Simulation summary

Calculations on Y5AlSi5 (space group #63) with r²SCAN yield an interband ε2 at 0.5 eV of 55, an interband ε2 at 0.75 eV of 24, an interband ε2 at 1 eV of 17, an interband ε2 at 1.25 eV of 14, an interband ε2 at 1.5 eV of 16 and an interband ε2 at 2 eV of 18. Calculations on TaNbIr2 (space group P4/mmm) with r²SCAN yield an interband ε2 at 0.5 eV of 34, an interband ε2 at 0.75 eV of 21, an interband ε2 at 1 eV of 12, an interband ε2 at 1.25 eV of 5.6, an interband ε2 at 1.5 eV of 5.4 and an interband ε2 at 2 eV of 18. With r²SCAN, we obtain for Sc3RhGa3Si2 (space group #189) an interband ε2 at 0.5 eV of 34, an interband ε2 at 0.75 eV of 13, an interband ε2 at 1 eV of 21, an interband ε2 at 1.25 eV of 20, an interband ε2 at 1.5 eV of 20 and an interband ε2 at 2 eV of 21. With r²SCAN, we obtain for SrPd4Pt2 (space group I4/mmm) an interband ε2 at 0.5 eV of 76, an interband ε2 at 0.75 eV of 34, an interband ε2 at 1 eV of 28, an interband ε2 at 1.25 eV of 26, an interband ε2 at 1.5 eV of 22 and an interband ε2 at 2 eV of 16. Calculations on Ba2AgGa3Ge4 (space group #115) with r²SCAN yield an interband ε2 at 0.5 eV of 46, an interband ε2 at 0.75 eV of 33, an interband ε2 at 1 eV of 17, an interband ε2 at 1.25 eV of 14, an interband ε2 at 1.5 eV of 18 and an interband ε2 at 2 eV of 23. With r²SCAN, we obtain for La3Ni2Sn7 (space group #65) an interband ε2 at 0.5 eV of 65, an interband ε2 at 0.75 eV of 48, an interband ε2 at 1 eV of 45, an interband ε2 at 1.25 eV of 35, an interband ε2 at 1.5 eV of 28 and an interband ε2 at 2 eV of 19. Calculations on Sc5PS5 (space group C2/m) with r²SCAN yield an interband ε2 at 0.5 eV of 4.0, an interband ε2 at 0.75 eV of 7.9, an interband ε2 at 1 eV of 8.3, an interband ε2 at 1.25 eV of 4.0, an interband ε2 at 1.5 eV of 2.1 and an interband ε2 at 2 eV of 1.3. With r²SCAN, we obtain for BaSr2LaPd (space group P4/mmm) an interband ε2 at 0.5 eV of 49, an interband ε2 at 0.75 eV of 30, an interband ε2 at 1 eV of 24, an interband ε2 at 1.25 eV of 19, an interband ε2 at 1.5 eV of 15 and an interband ε2 at 2 eV of 11. With r²SCAN, we obtain for LaAuCd2 (space group Cmcm) an interband ε2 at 0.5 eV of 63, an interband ε2 at 0.75 eV of 38, an interband ε2 at 1 eV of 25, an interband ε2 at 1.25 eV of 26, an interband ε2 at 1.5 eV of 27 and an interband ε2 at 2 eV of 24. With r²SCAN, we obtain for Sc4MgRh2Pd (space group #166) an interband ε2 at 3 eV of 11 and an interband ε2 at 5 eV of 11. Calculations on Ba2PtSn (space group P21/m) with r²SCAN yield an interband ε2 at 3 eV of 10 and an interband ε2 at 5 eV of 5.2. With r²SCAN, we obtain for SmPt2Ge2 (space group #129) an interband ε2 at 3 eV of 11 and an interband ε2 at 5 eV of 8.0.